Simulation summary

Crystal	Space group	System	Method	Remark	Result
OsBaF6	R-3m	(11-20)-oriented surface, 11.3 Å thick film	DFT (PBEsol)	-	surface energy 0.19 J/m2
Ba2Pt2Al	R-3m	(10-10) surface, 6.3 Å film	SCAN+rVV10	-	work function 2.94 eV
Ni5CoRh4	C2/m	-	HSEsol	-	net moment 1.12 μB/atom
NiTiAs	Pnma	-	r2SCAN meta-GGA	-	density of states within about 0.4 eV of the Fermi level 0.670 states/eV per atom
MgCd2SSe2	Cmc21	(010) surface, 7.3 Å film	HSE06 hybrid DFT	-	calculated smallest direct gap 2.787 eV
Mo2STe3	C2/m	sheet, 3 layers	r2SCAN+rVV10	doubtful	ionization energy 5.03 eV
strontium nickelate	P6_3mc	(10-10)-oriented surface, 9.3 Å thick film	HSE06 hybrid DFT	-	calculated band gap 3.18 eV
Al2Zn4Sc3	C2/m	(001)-oriented surface, 14.5 Å thick film	PET-OMat-S (machine-learned potential)	-	surface energy 1.12 J/m2
KLi2LuSb2	P-3m1	(11-20) surface, 9.2 Å film	rMS-RPBEl	-	electron affinity 2.32 eV
HfCuSn	P63mc	Zr substituting for Hf, 1 in 12	r2SCAN meta-GGA	-	lattice constant a 4.446 Å; lattice constant c 6.444 Å; mean distance from the doped site to its 14 nearest neighbours 3.077 Å; change in volume per atom 0.201 %
ScSiSe3	R-3	2D form, 4-layer stack	r2SCAN+D3(BJ)	-	cleavage energy 0.33 J/m2
V2PdAuNi8	P-4m2	-	r2SCAN meta-GGA	-	energy of mixing from VPdNi4 and VAuNi4 in the F-43m structure -4.324 meV/atom